Calculated properties

## Cs4Sb2S5 [C2, #5]
r2SCAN results
formation energy per atom: -1.06 eV/atom

## KLi2CuCl4 [I-42m]
r2SCAN+rVV10 results
formation energy per atom: -1.73 eV/atom

## Na2GeOS2 [Cmc21, #36]
r2SCAN results
formation energy per atom: -1.33 eV/atom

## Zr3Cd [Pm-3m]
r2SCAN results
formation energy per atom: -0.08 eV/atom

## Tm3Ni7B2 [R-3m]
PBE results
formation energy per atom: -0.54 eV/atom

## HfTaGe [I4/mmm]
PBE results
formation energy per atom: -0.56 eV/atom

## Ra2SrI6 [P-3m1, #164]
r2SCAN+rVV10 results
formation energy per atom: -1.98 eV/atom

## TlNiCo3O8 [C2/m, #12]
r2SCAN+U results
formation energy per atom: -0.98 eV/atom